First-principles data

Compound  Space group  System  Theory  Remark  Result
BeZnSi2P4  I-4  -  r2SCAN meta-GGA  -  rms displacement at 298 K (P, c) 0.073 Å; rms displacement at 298 K (P, perpendicular to c) 0.074 Å
ZrVO$_{4}$F  C2/m, monoclinic  positive charge carriers (holes)  r2SCAN + spin-orbit coupling  The holes are so heavy that they may hop rather than move in bands, which the calculation assumes  Seebeck coefficient at 900 K (doping 1e+18 per cm³) 812 μV/K; Seebeck coefficient at 900 K (doping 1e+19 per cm³) 614 μV/K; Seebeck coefficient at 900 K (doping 1e+20 per cm³) 415 μV/K; Seebeck coefficient at 900 K (doping 1e+21 per cm³) 212 μV/K
SrCa$_{8}$Sb$_{6}$  R$\bar{3}$, rhombohedral  positive charge carriers (holes)  HSE06 + spin-orbit coupling  -  Seebeck coefficient at 900 K (doping 1e+18 per cm³) 576 μV/K; Seebeck coefficient at 900 K (doping 1e+19 per cm³) 379 μV/K; Seebeck coefficient at 900 K (doping 1e+20 per cm³) 194 μV/K; Seebeck coefficient at 900 K (doping 1e+21 per cm³) 64 μV/K
BaSrSnSe$_{4}$  Ama2, orthorhombic  -  r2SCAN+rVV10  has imaginary modes; without LO-TO splitting  top optical phonon 247 cm-1
Sr$_{4}$Ta$_{2}$O$_{9}$  P6$_{3}$/m, hexagonal  -  r2SCAN meta-GGA  without LO-TO splitting  top optical phonon 814 cm-1
BaLa$_{2}$Sc$_{2}$O$_{7}$  P4$_{2}$/mnm, tetragonal  T = 600 K  r2SCAN meta-GGA  -  median free path (heat carriers) 18 nm; median speed (heat carriers) 2.8 km/s; median lifetime (heat carriers) 6.4 ps
Mg$_{3}$MoO$_{6}$  R$\bar{3}$, rhombohedral  -  r2SCAN meta-GGA  -  strongest Raman line 829 cm-1; strongest Raman line percent of area 39; strongest Raman line efficiency 620 ×10⁻⁹ per cm per sr; total Raman efficiency 1600 ×10⁻⁹ per cm per sr; mean electronic permittivity 4.29
La$_{6}$UO$_{12}$  R$\bar{3}$, rhombohedral  -  r2SCAN meta-GGA  -  energy above hull 0.0 meV/atom; cohesive energy 7.06 eV/atom; density 6.62 g/cm³; formation energy with spin-orbit coupling -3.747 eV/atom
BiGaCl$_{4}$  C2/c, monoclinic  negative charge carriers (e⁻)  HSE06 + spin-orbit coupling  -  highest power factor over relaxation time (300 K) 6.4 ×10¹⁰ W/(m K² s); highest power factor over relaxation time (600 K) 9.9 ×10¹⁰ W/(m K² s); highest power factor over relaxation time (900 K) 10 ×10¹⁰ W/(m K² s)
Sr$_{2}$CuCl$_{6}$  P2$_{1}$/c, monoclinic  -  r2SCAN+rVV10  -  mean on site force constant (Sr) 73 N/m; mean on site force constant (Cu) 115 N/m; mean on site force constant (Cl) 66 N/m
Li$_{2}$O$_{2}$ (dilithium peroxide)  P$\bar{6}$2m, hexagonal  negative charge carriers (e⁻)  r2SCAN + spin-orbit coupling  -  highest power factor over relaxation time (300 K) 44 ×10¹⁰ W/(m K² s); highest power factor over relaxation time (600 K) 120 ×10¹⁰ W/(m K² s); highest power factor over relaxation time (900 K) 180 ×10¹⁰ W/(m K² s)
GaAlO$_{3}$  Pna2$_{1}$, orthorhombic  negative charge carriers (e⁻)  HSE06 + spin-orbit coupling  -  Seebeck coefficient at 900 K (doping 1e+18 per cm³) -501 μV/K; Seebeck coefficient at 900 K (doping 1e+19 per cm³) -305 μV/K; Seebeck coefficient at 900 K (doping 1e+20 per cm³) -130 μV/K
BaSr2Te3  P-3m1  at 300 K  r2SCAN+rVV10  -  frequency below which heat is carried (50%) 55 cm-1; frequency below which heat is carried (90%) 90 cm-1
K$_{2}$ReH$_{9}$ (potassium enneahydridorhenate)  P$\bar{6}$2m, hexagonal  -  r2SCAN meta-GGA  -  strongest Raman line 2069 cm-1; strongest Raman line percent of area 32; strongest Raman line efficiency 270 ×10⁻⁹ per cm per sr; total Raman efficiency 830 ×10⁻⁹ per cm per sr; mean electronic permittivity 2.69
Ti3SiO  Cmcm  -  r2SCAN meta-GGA  -  vibrational free energy (50 K) 57 meV/atom; vibrational free energy (100 K) 56 meV/atom; vibrational free energy (200 K) 49 meV/atom; vibrational free energy (298 K) 33 meV/atom; vibrational free energy (600 K) -54 meV/atom; vibrational free energy (1000 K) -226 meV/atom
AgAlSiSe4  I-4  -  r2SCAN and r2SCAN+rVV10  -  refractive indices for light polarised (across c) 2.536; refractive indices for light polarised (along c) 2.490